Simulation summary

1. AlGe2O7Sc (space group C2): PBEsol Debye characteristic temperature from elastic data 445.3 K
2. ScGaAl2N4 (scandium gallium aluminum nitride) (space group P-42m): PBEsol Debye characteristic temperature from elastic data 643.1 K
3. GaP (space group P42/mnm): r2SCAN Debye characteristic temperature from elastic data 393.3 K [measured: GaP (F-43m): Debye temperature = 436 K (calorimetric, low-temperature limit)]
4. CsZnP (cesium zinc phosphide) (space group P6_3/mmc): PBEsol Debye characteristic temperature from elastic data 260.8 K
5. AsAtS (space group P2_1/m): LDA Debye characteristic temperature from elastic data 122.0 K
6. GaAlAs2 (gallium aluminum arsenide) (space group P2/m): PET-OMAD-S (machine-learned potential) Debye characteristic temperature from elastic data 303.1 K
7. BaMgBiH (barium magnesium bismuth hydride) (space group P4/nmm): HSE06 Debye characteristic temperature from elastic data 212.9 K
8. RaAg2Cl6 (space group Immm): r2SCAN Debye characteristic temperature from elastic data 164.0 K